Computed values

Task: estimate the harmonic transition-state theory on rev-vdW-DF2 result for Si$_{2}$H$_{6}$(ads) → 2 SiH$_{3}$(ads) on Mo(110) with 7.1 preadsorbed F atoms per nm² (surface cell area 1.12 nm²) (remark: this method missed its lab check on clean surfaces' barriers; the layer rearranges into a higher form than its reference, and a lower one may exist; an adsorbed state may be short-lived; further bonds break past the saddle).
Answer: log10 of the reverse rate constant in s⁻¹ at 300 °C, per site at unit coverages 3.1